Simulation summary

Calculations on an In atom (with a share of the trapped electrons; neighbours O at 2.20, 2.25, 2.26 and 2.35 Å; nearest metal Zn at 2.76 Å; 1.75 Å from the defect) at an O vacancy (charge 0; the missing O was bonded to 1 In, 1 Ga and 1 Zn; nearest metals In at 1.8 Å, Zn at 1.9 Å, Ga at 2.3 Å, In at 2.9 Å and In at 3.5 Å) in amorphous InGaZnO4 with r2SCAN ΔSCF (remark: not checked against measurements; a learned potential made the glass) yield an In 3d BE shift vs. mean In BE of the defect-free film of -0.14 eV.